Q: What does r2SCAN meta-GGA give for SrAuZn2Sn (space group Imm2)?
A: The ΔH_f is -0.5 eV per atom.

Task: estimate the rVV10 result for Te (space group P3221).
Answer: volume 37 Å³/atom

Task: estimate the r2SCAN meta-GGA result for α-B (space group R-3m) (+2.4% biaxial strain in the (0001) plane, other dimensions held).
Answer: static k value 9
When unstrained B (phase not stated) is measured, the static permittivity is 12 (approximate value).

Task: estimate the N12 result for Ta2SiGe (space group P2/m).
Answer: volume 16 Å³/atom

Q: What does rigid-ion Morse (force field) give for SnSiO4 (space group P6_3) (remark: doubtful)?
A: The G_Hill is 23.58 GPa, the isotropic Young's modulus in the Voigt–Reuss–Hill (VRH) scheme is 65.47 GPa, the highest phonon frequency at q = 0 for the cell used in the calculation is 1031 1/cm, the Hill-averaged Poisson ratio is 0.388, the longitudinal sound velocity v_l (polycrystalline) is 7.058 km/s and the polycrystalline transverse sound velocity is 3.018 km/s.

Task: estimate the HSE06 hybrid DFT result for RbInAsH (space group P3m1).
Answer: calculated minimum direct band gap 1.437 eV

Q: What does vdW-DF give for MgAgAl4 (space group C2/m)?
A: The volume is 18 Å³/atom.

Q: What does DFT (PBEsol) give for Mg2ScAg (space group F-43m)?
A: The density of states within about 0.2 eV of the Fermi energy is 0.604 states/eV per atom, the average Fermi velocity is 4.015 10⁵ m/s, the G_Hill is 31.02 GPa, the isotropic Young's modulus in the Voigt–Reuss–Hill (VRH) scheme is 79.69 GPa, the elastic stiffness c11 is 78.68 GPa and the elastic stiffness c12 is 53.14 GPa.